Calculated properties

| Formula | System | Functional | Remark | Result |
|---|---|---|---|---|
| the reaction CH2CCCH2CHC* + O* → CH2CCCHCHC* + OH* on Ir(211) | - | harmonic transition-state theory on optB88-vdW//rev-vdW-DF2 | the same calculation in rev-vdW-DF2 missed its lab check on barriers | log10 of the forward reaction rate per site in s⁻¹ at unit coverages and 200 °C 0.3; log10 of the forward reaction rate per site in s⁻¹ at unit coverages and 300 °C 2.5; log10 of the forward reaction rate per site in s⁻¹ at unit coverages and 400 °C 4.0; log10 k<sub>b</sub> (s⁻¹ per site, unit coverages) at 300 °C 2.4 |
| elementary step N<sub>2</sub>H<sub>4</sub>* + Cl* ⟶ NH<sub>2</sub>NH* + HCl* on Cl-precovered Rh(111) at 4.0 Cl per nm² | supercell area of 1.01 nm² | harmonic transition-state theory on RPBE//rev-vdW-DF2 | - | log10 of the forward reaction rate per site in s⁻¹ at unit coverages and 200 °C 2.9; log10 of the forward reaction rate per site in s⁻¹ at unit coverages and 300 °C 4.9; log10 of the forward reaction rate per site in s⁻¹ at unit coverages and 400 °C 6.3 |
| Zn(C<sub>2</sub>H<sub>5</sub>)F(a) → ZnF(a) + C<sub>2</sub>H<sub>5</sub>(a) on the molybdenum (110) surface | - | harmonic transition-state theory on rev-vdW-DF2 | this method missed its lab check on barriers | base-10 logarithm of the forward reaction rate constant in s⁻¹ at 200 °C 12.1; base-10 logarithm of the forward reaction rate constant in s⁻¹ at 300 °C 12.2; base-10 logarithm of the forward reaction rate constant in s⁻¹ at 400 °C 12.3; log10 k<sub>b</sub> (s⁻¹ per site, unit coverages) at 300 °C 4.4; reactive sticking coefficient at 300 °C (log10) 0.0 |
| reaction Ru(C2H4)Cp(CO)2* → RuCp(CO)2* + C2H4* on Ru(10-11) | - | harmonic transition-state theory on RPBE//rev-vdW-DF2 | a ligand is bound by another atom than usual; DFT didn't follow the whole path | base-10 logarithm of the forward reaction rate constant in s⁻¹ at 200 °C 4.8; base-10 logarithm of the forward reaction rate constant in s⁻¹ at 300 °C 6.2; base-10 logarithm of the forward reaction rate constant in s⁻¹ at 400 °C 7.2 |